{"compound": "ScZrN2", "space_group": "P4/mmm", "system": "dilute La solute", "method": "r²SCAN", "solution energy of La on the Sc site [eV]": -0.29, "solution energy of La on the Sc site at saturation [eV]": 1.82, "volume change per La atom substituting for Sc [Å³]": 12.5}
{"compound": "ScTiN2", "space_group": "R-3m", "system": "dilute La solute", "method": "r²SCAN", "solution energy of La on the Sc site [eV]": 0.61, "solution energy of La on the Sc site at saturation [eV]": 2.65, "volume change per La atom substituting for Sc [Å³]": 13.5}